Computed values

Crystal; Space group; Method; Remark; Result
orthorhombic MoBiO4; Pnc2, no. 30; r2SCAN+U; -; energy of formation -1.73 eV/atom
orthorhombic ZnK2Cl4; Pna21, no. 33; r2SCAN+rVV10; -; "electron density of states mass 0.45 m_e; effective density of conduction states at 300 K 7.7e+18 per cm³; distance to the next conduction band 0.76 eV; hole mass 1.5 m_e; hole density of states mass 3.0 m_e; effective density of valence states at 300 K 1.3e+20 per cm³"
tetragonal Pt3CoLa2As4; P-4m2, no. 115; r2SCAN; -; bulk modulus 127 GPa
triclinic C15H9Br3N2O4S; P-1, no. 2; r2SCAN+rVV10; -; volume 11.8 Å³/atom
monoclinic UGaCl6; C2/m, no. 12; r2SCAN+rVV10; -; volume 29.7 Å³/atom
trigonal IrPdAgO6; P-31c, no. 163; HSE06; -; "sizes of the largest moments within atomic spheres (Ir) 0.99 μB; sizes of the largest moments within atomic spheres (Ag) 0.26 μB; sizes of the largest moments within atomic spheres (O) 0.12 μB"
Ba2Hf3S8; C2/m; r2SCAN+rVV10; -; "elastic constant (C44) 25.7 GPa; elastic constant (C55) 28.6 GPa; elastic constant (C66) 3.9 GPa; elastic constant (C15) -0.5 GPa; elastic constant (C25) 4.8 GPa; elastic constant (C35) 0.9 GPa"
monoclinic V2Ni2O7; P21/c, no. 14; r2SCAN+U; -; "electrons per atom (filled shells, Ni 3d) 8.1; band centre from the valence band top (filled shells, Ni 3d) -2.47 eV; electrons per atom (filled shells, V 3d) 2.9; band centre from the valence band top (filled shells, V 3d) -3.52 eV; electrons per atom (filled shells, O 2p) 4.9; band centre from the valence band top (filled shells, O 2p) -2.86 eV"
rhombohedral Co2Fe15Nd2; R-3m, no. 166; r2SCAN; -; energy of formation 0.05 eV/atom
hexagonal RuCoTa; P63/mmc, no. 194; r2SCAN; -; "interband ε2 (3 eV) 24; interband ε2 (5 eV) 13"
orthorhombic CdLi2Cl4; Imma, no. 74; r2SCAN; -; "energy above hull 0.0 meV/atom; cohesive energy 3.12 eV/atom; density 2.95 g/cm³"
orthorhombic PtCuAsS2; Cmc21, no. 36; r2SCAN; -; "bulk over shear modulus 2.27; longitudinal sound speed 5.01 km/s; transverse sound speed 2.64 km/s; mean sound speed 2.95 km/s; Debye temperature 338 K; minimum lattice thermal conductivity 0.85 W/(m K)"
orthorhombic SnSc3Se2; Immm, no. 71; r2SCAN; -; "electrons per atom (filled shells, Sc 3d) 1.9; band centre from the Fermi level (filled shells, Sc 3d) -2.89 eV; electrons per atom (filled shells, Sn 5s) 1.4; band centre from the Fermi level (filled shells, Sn 5s) -7.85 eV; electrons per atom (filled shells, Sn 5p) 3.4; band centre from the Fermi level (filled shells, Sn 5p) -2.18 eV"
triclinic C24H14O4; P-1, no. 2; r2SCAN+rVV10; -; "mean Bader basin volume (C) 9.8 Å³; mean Bader basin volume (H) 6.2 Å³; mean Bader basin volume (O) 18.0 Å³"
Ba2AlGeP; P21/m; r2SCAN+rVV10; -; "bulk over shear modulus 1.95; longitudinal sound speed 3.63 km/s; transverse sound speed 2.00 km/s; mean sound speed 2.23 km/s; Debye temperature 208 K; minimum lattice thermal conductivity 0.42 W/(m K)"
tetragonal AlCu2; I4/mmm, no. 139; r2SCAN; metallic, and in good metals electrons carry most of the heat; "bulk over shear modulus 3.05; longitudinal sound speed 5.53 km/s; transverse sound speed 2.64 km/s; mean sound speed 2.97 km/s; Debye temperature 383 K; minimum lattice thermal conductivity 1.1 W/(m K)"